First-principles data

DFT (r2SCAN) predicts that Co₃Ga₂ (P4/mmm) (remark: doubtful; without LO-TO splitting) has a top zone-centre optical mode of 258 1/cm.
BEEF-vdW gives Bi-site Fe (7-fold site) in bismuth niobate (P1̄) (1 out of 4) a cell spin magnetic moment of 5 Bohr magnetons and a maximum atom-resolved spin moment of 3.921 Bohr magnetons.
DFT (r2SCAN) predicts that SrFe₂O₆ (P3̄1m) (remark: not the ground state) has a bulk modulus B_0 of 115 GPa.
v2-sregTM predicts that the (110) facet of Heusler VRu₂Ga (thickness t = 8.4 Å) has a WF of 4.70 eV.